First-principles data

Bi3AsTe3 (P21/m), (101) surface
functional: r2SCAN+rVV10
E_surf: 0.25 J/m²

(012) orthorhombic Ti2TaO2N surface (Pmm2)
functional: r2SCAN
E_surf: 2.06 J/m²

HgZnTe2 (I-42d), (102) surface
functional: r2SCAN
E_surf: 0.23 J/m²

(103) tetragonal Zr5O6S4 surface (I4/mmm)
functional: r2SCAN
E_surf: 1.09 J/m²

monoclinic magnesium zinc oxide (Mg5Zn2O7) (C2/m), (311)-oriented surface
functional: r2SCAN
E_surf: 1.01 J/m²

(010) orthorhombic Ba2BiInSeS4 surface (Cmc2_1)
functional: r2SCAN+rVV10
E_surf: 0.59 J/m²

(021) monoclinic YCu16Zn7AlSi7Te32 surface (Cm)
functional: r2SCAN
remark: may be polar
E_surf: 0.43 J/m²

orthorhombic V3Ni13Cu2 intermetallic (Cmmm), (001)-oriented surface
functional: r2SCAN
E_surf: 2.66 J/m²

orthorhombic barium indium bismuth fluoride (Ba2InBi2F) (P2_12_12_1), (110)-oriented surface
functional: r2SCAN+rVV10
E_surf: 0.61 J/m²

tetragonal lanthanum yttrium magnesium oxide (LaYMgO4) (I4mm), (103)-oriented surface
functional: r2SCAN
remark: may be polar
E_surf: 1.39 J/m²

(10-10) hexagonal K2TiSi3O9 surface (P6_3/m)
functional: r2SCAN
E_surf: 0.91 J/m²

tetragonal bismuth copper bromide (BiCuBr4) (I4_1/a), (100)-oriented surface
functional: r2SCAN
E_surf: 0.13 J/m²